First-principles data

According to GGA-PBEsol, the In_Co defect in Heusler MnCo₂Si (Fm3̄m) (6.25% In) has an a-axis lattice constant of 5.627 Å, an average distance from the dopant site to its 8 nearest neighbors of 2.567 Å and a ΔV_atom/V_atom of 3.647 %.

At the PET-OMat-S (machine-learned potential) level, the (001) surface of NbRhPt3 (Cmcm) (3.9 Å film) shows a surface formation energy of 2.1 J/m².

At the rev-vdW-DF2 level, CoTaNbSe₆ (Cm) shows a formation energy from the elements of -0.6 eV atom⁻¹.

At the vdW-DF2 level, the Co₄Ni₃ (100) surface (Immm) (4.9 Å film) shows a work function Φ of 4.9 eV.

According to PET-OMat-S (machine-learned potential), Bi substituting for Ge (next to 4 Si) in SnSiGe2 (P-4m2) (1 in 16) has a ΔE_sub of 1.0 eV.

At the GGA-PBEsol level, the Nowotny–Juza LiZnAs (110) surface (12.5 Å film) shows a calculated Eg of 0.8 eV. Measurements on bulk LiZnAs (F-43m) find a band gap of 1.51 eV.

At the GGA-PBEsol level, the Ca_Mg defect (site 1 of 3) in Mg₅Zn₂O₇ (Immm) (20% Ca) shows a calculated largest Eg near the Fermi energy of 2.729 eV and a calculated HOMO-LUMO gap of 2.729 eV.

At the r²SCAN level, Zn₂Cr₃AlSe₈ (R3̄m) shows an a-axis lattice constant of 7.462 Å and a cell parameter along the c axis of 18.26 Å.

At the r2SCAN+SOC level, SrZnBiSb (I4/mmm) shows a calculated Eg of 0.0 eV.

At the GGA-PBEsol level, Y₂Pd₄Sn (R3̄m) shows a bulk modulus K of 109 GPa.

According to r2SCAN+rVV10, the (110) surface of Ta8Cr (I4/mmm) (20.6 Å film) has a surface formation energy of 2.8 J/m².

According to AM05, the (11-20) surface of SrNiCu2 (R3m) (10.3 Å film) has a density of states N(E) averaged over approximately EF ± 0.2 eV of 0.494 states/eV per atom.

According to HISS, the TlIO₄ (100) surface (I4₁/a) (8.8 Å film) has an ionization potential (IP) of 8.5 eV.

At the HSE level, IrCoGe4 (P4/mmm) (remark: doubtful: it includes the strain energy of another functional's geometry) shows a formation energy from the elements of -0.1 eV atom⁻¹.

At the r²SCAN level, a two-dimensional structure of HfSeTe (C2/m) (3 layers) shows a calculated Eg^dir of 0.358 eV.

According to BEEF-vdW, the neutral V_Ni defect (site 1 of 2) in NbNi₄Al₅ (P4/mmm) (40-atom cell, from the pure elements) (remark: doubtful: it includes the strain energy of another functional's geometry) has a formation enthalpy of 1.2 eV.

At the HSEsol level, a two-dimensional structure of As₂SSe₂ (R3̄m) (2 layers) shows an ionization potential (IP) of 5.6 eV.

At the r²SCAN level, zinc-blende CdSe shows an a-axis lattice constant of 6.134 Å. Experiment gives it a = 6.05 Å (sphalerite, 298 K).

At the GGA-PBEsol level, the In_Mg defect in MgScPt (P31m) (1 in 9) shows a ΔE_sub of -0.2 eV.

According to DFT-LDA, TaSn (P213) (remark: doubtful: it includes the strain energy of another functional's geometry) has a formation energy from the elements of 0.0 eV atom⁻¹.

According to r²SCAN, the neutral V_P defect in Al₄PSb₃ (R3m) (32-atom cell) has a mean radial shift ⟨Δr⟩ of the defect's first neighbours (negative if inward) of -0.073 Å and a maximum host-atom displacement of 0.798 Å.

According to HSE, a neutral F interstitial in ReAgF6 (R-3) (32-atom cell) has a density of states N(E) averaged over approximately EF ± 0.4 eV of 0.057 states/eV per atom, a spin polarization near the Fermi level of 98.61 %, a net spin magnetic moment per cell of 7 μB and a largest atomic spin magnetic moment of 1.140 μB.

At the SevenNet-0 (machine-learned potential) level, SrHOBr (P63mc) shows a bulk modulus K of 32 GPa.

At the HSE level, the Y₂IrSi₂ (100) surface (P4/mbm) (6.4 Å film) (remark: doubtful: it includes the strain energy of another functional's geometry) shows a surface formation energy of 1.7 J/m².

According to GGA-PBEsol, In₂Al₃Sb₅ (Imm2) has an aggregate compressional wave velocity VP of 4.120 km/s, a transverse sound velocity vt of the polycrystalline aggregate of 2.283 km/s and a θD^el of 240.5 K.

According to GGA-PBEsol, the (010) surface of Ba2Zn2PAsO (Cm) (10.1 Å film) has an electron affinity of 2.9 eV.

According to HSE, the (100) surface of Al5P3Sb2 (Imm2) (4.1 Å film) has an average nearest-neighbor distance ⟨dNN⟩ of 2.360 Å, a vertical distance between the film's topmost and bottommost nuclei of 3.477 Å and a separation of the closest pair of atoms of 2.285 Å.

According to r2SCAN+rVV10, SnPtO₄ (Cmmm) has a volume per atom of 11 Å^3/atom.

At the BLYP level, Au3Zn2Cu6 (C2/m) shows a density of states N(E) averaged over approximately EF ± 0.4 eV of 0.263 states/eV per atom.

According to r²SCAN, the rhombohedral BaBiO₃ (112̄0) surface (9.3 Å film) has an ionization potential (IP) of 5.2 eV.

According to AM05, S substituting for O (site 3 of 4) in Ba2ZnO3 (C2/c) (1 in 12) (remark: doubtful: it includes the strain energy of another functional's geometry) has a ΔE_sub of 2.0 eV.

According to HSE, the CoPtCuAl₅ (110) surface (P4mm) (10.0 Å film) has a calculated Eg of 0.0 eV.